DFT results

## beta-Si3N4 (space group P63/m), Pd on Si's site, net spin 2 μB at charge 0 and 3 μB at charge -1
DFT-r2SCAN results
remark: the spin is unsure; a lower electronic state was found; such values missed their lab check
reorganization energy in charge state 0, from the optimized geometry of charge state -1: 0.57 eV
S_HR in charge state 0, from the geometry of charge state -1: 14
effective phonon frequency ħΩ for charge state 0 in the 0/-1 configuration coordinate diagram: 29 meV
reorganization energy in charge state -1, from the optimized geometry of charge state 0: 0.73 eV
S_HR in charge state -1, from the geometry of charge state 0: 18
effective phonon frequency ħΩ for charge state -1 in the 0/-1 configuration coordinate diagram: 31 meV

## alpha-quartz SiO2 (space group P3_221, No. 154), carbon-for-oxygen substitution, net spin 1 μB at charge -1 and 0 μB at charge -2
HISS results
remark: such values missed their lab check
reorganization energy in charge state -1, from the optimized geometry of charge state -2: 1.89 eV
reorganization energy in charge state -2, from the optimized geometry of charge state -1: 2.43 eV

## monoclinic HfO2, strontium-for-hafnium substitution, net spin 0 μB at charge 0 and 1 μB at charge -1, in a metastable form at charge -1
HISS results
remark: one charge is never the lowest (negative U); from an extrapolated curve; such values missed their lab check
reorganization energy in charge state 0, from the optimized geometry of charge state -1: 3.36 eV

## diamond cubic Si (space group Fd-3m, No. 227), substitutional magnesium, net spin 2 μB at charge 0 and 1 μB at charge -1
DD-r²SCAN results
remark: the spin is unsure; such values missed their lab check
reorganization energy in charge state 0, from the optimized geometry of charge state -1: 0.10 eV
S_HR in charge state 0, from the geometry of charge state -1: 5.1
effective phonon frequency ħΩ for charge state 0 in the 0/-1 configuration coordinate diagram: 20 meV
reorganization energy in charge state -1, from the optimized geometry of charge state 0: 0.14 eV
S_HR in charge state -1, from the geometry of charge state 0: 5.1
effective phonon frequency ħΩ for charge state -1 in the 0/-1 configuration coordinate diagram: 27 meV

## α-GaN, vacancy-scandium pair (V(N)–Sc(Ga)), net spin 0 μB at charge +3 and 1 μB at charge +2, in a metastable form at charge +3
DD-r²SCAN results
remark: the pair isn't bound at some charges; such values missed their lab check
reorganization energy in charge state +3, from the optimized geometry of charge state +2: 0.70 eV
S_HR in charge state +3, from the geometry of charge state +2: 29
effective phonon frequency ħΩ for charge state +3 in the +3/+2 configuration coordinate diagram: 20 meV
reorganization energy in charge state +2, from the optimized geometry of charge state +3: 0.77 eV
S_HR in charge state +2, from the geometry of charge state +3: 30
effective phonon frequency ħΩ for charge state +2 in the +3/+2 configuration coordinate diagram: 22 meV